First-principles data

Compound & System & Functional & Remark & C_Q(¹⁷O) [MHz] & Asymmetry parameter η of the electric field gradient tensor \\
\hline
amorphous form of InGaZnO$_{4}$ & O atom (bonded to 2 Ga and 1 Zn; 3.42 Å from the defect) at an O vacancy holding one H (charge +1; as H on metal; the missing O was bonded to 1 Ga and 2 Zn; nearest metals Zn at 1.9 Å, Zn at 2.1 Å, Ga at 2.1 Å, Zn at 2.8 Å and In at 3.3 Å) & r2SCAN & such values missed their lab check; a learned potential made the glass; includes a lasting rearrangement of the glass & 4.87 & 0.58 \\